Ba+Nb co-substituted ZrO2 with the tetragonal P42/nmc structure (cation-site fractions: 6.25% Ba, 12.5% Nb), fully relaxed, single Zr26Nb4Ba2O64 SQS by r2SCAN+rVV10 (remark: the tetragonal cell is distorted, and is tetragonal only on average) -> mean net Bader charge of Nb 2.85 e, mean net Bader charge of Zr 2.69 e, mean net Bader charge of Ba 1.56 e, mean net Bader charge of O -1.32 e